Computed values

AlS (space group C2/m) / r2SCAN+rVV10 / average net Bader charge per S atom: -1.60 e
Y8CN3 (space group R-3m) / r2SCAN+rVV10 / average net Bader charge per C atom: -2.46 e / average net Bader charge per N atom: -2.08 e
Co2Sc5 (space group C2/c) / r²SCAN / average net Bader charge per Sc atom: 1.17 e / average net Bader charge per Co atom: -2.94 e
Ba2LiNaCl6 (space group P21/c) / r2SCAN+rVV10 / average net Bader charge per Na atom: 0.87 e / average net Bader charge per Li atom: 0.91 e / average net Bader charge per Ba atom: 1.62 e / average net Bader charge per Cl atom: -0.84 e
ZnAg2Ca4 (space group R-3m) / r²SCAN / average net Bader charge per Ca atom: 1.28 e / average net Bader charge per Ag atom: -1.91 e / average net Bader charge per Zn atom: -1.29 e
Ba8IrPt2Au (space group Cmmm) / r²SCAN / average net Bader charge per Ba atom: 0.93 e / average net Bader charge per Ir atom: -2.14 e / average net Bader charge per Pt atom: -1.86 e / average net Bader charge per Au atom: -1.60 e
CuPt9Rh2 (space group P4/mmm) / r²SCAN / average net Bader charge per Rh atom: 0.29 e / average net Bader charge per Pt atom: -0.12 e / average net Bader charge per Cu atom: 0.49 e
Zn20Ru2Y (space group Fd-3m) / r²SCAN / average net Bader charge per Y atom: 1.56 e / average net Bader charge per Ru atom: -0.82 e / average net Bader charge per Zn atom: 0.00 e